Calculated properties

Crystal & Symmetry & Theory & States at the Fermi level [per eV per atom] \\
\hline
YIrPtGe2 & P4/nmm & r2SCAN meta-GGA & 0.36 \\
La3Ni4Si4 & Immm & r2SCAN meta-GGA & 0.79 \\
Ca2PtAu & Amm2 & r2SCAN meta-GGA & 0.34 \\
NdFe4Sb12 & Im-3 & r2SCAN meta-GGA & 0.21 \\
La2Ni4GaAs3 & P-4m2 & r2SCAN meta-GGA & 0.49 \\
ScTa2Co9 & R-3m & r2SCAN meta-GGA & 1.03 \\
Gd3Co3Ga & Cmcm & r2SCAN meta-GGA & 0.67 \\
Zr4Ru7P6 & Im-3m & r2SCAN meta-GGA & 0.35 \\
Zr4CuGa3 & Pmm2 & r2SCAN meta-GGA & 0.88 \\
V6GaSi & Amm2 & r2SCAN meta-GGA & 0.49 \\
LaY2Bi3 & P-3m1 & r²SCAN+rVV10 & 0.11 \\
Y2Rh5InGe2 & P4/mbm & r2SCAN meta-GGA & 0.24 \\
Ti6VMn2 & C2/m & r2SCAN meta-GGA & 0.99 \\
Y3Fe2Ni7 & R-3m & r2SCAN meta-GGA & 0.63 \\
Ba2LaAg3O6 & P4/mmm & r2SCAN meta-GGA & 0.12 \\
Sr2Rh2Sn & Fdd2 & r2SCAN meta-GGA & 0.62 \\
Sr4Si23 & Pm-3n & r2SCAN meta-GGA & 0.43 \\
Ni5Cu2Zn2 & C2/m & r2SCAN meta-GGA & 0.77 \\
UNi2B2C & I4/mmm & r2SCAN meta-GGA & 0.79 \\
VW2 & I4/mmm & r2SCAN meta-GGA & 0.43 \\
CrFeRu2 & Amm2 & r2SCAN meta-GGA & 0.94 \\
LuTc4Ge2 & Cmmm & r2SCAN meta-GGA & 0.75 \\
LaNi6Ga4 & P-6m2 & r2SCAN meta-GGA & 0.62 \\
ZrPd2Zn & Pmmn & r2SCAN meta-GGA & 0.50 \\
Mn6Si2B & P-62m & r2SCAN meta-GGA & 0.44 \\
DyPd2Ga & Pnma & r2SCAN meta-GGA & 0.54 \\
CaPd2Zn & R-3m & r2SCAN meta-GGA & 0.35 \\
La6CoPt2Br3 & C2/m & r²SCAN+rVV10 & 0.68 \\
Sc3Se & Cmcm & r2SCAN meta-GGA & 0.68 \\
Sc3Ag4Sn4 & Immm & r2SCAN meta-GGA & 0.26 \\
La2NiAl & R3m & r2SCAN meta-GGA & 1.02 \\
CaZr4S8 & C2/m & r2SCAN meta-GGA & 0.40 \\